DFT results

Task: estimate the PBE result for Ga7P4Sb3 (space group Cm) (+1.5% biaxial strain in the (001) plane).
Answer: average volume per atom 24.9 Å³/atom

Task: estimate the PET-OMAD-S+D3(BJ) (machine-learned potential) result for CdHg3Br8 (space group P-42m) (-1% biaxial strain in the (001) plane).
Answer: average volume per atom 30.3 Å³/atom

Task: estimate the PBE result for trigonal InGaNAs (space group P3m1).
Answer: E_form 0.22 eV/atom

Task: estimate the PBE result for PbSe (space group F-43m).
Answer: theoretical lowest direct bandgap 1.111 eV
In experiments on PbSe (rocksalt, Fm-3m), the smallest direct gap is 0.29 eV (300 K).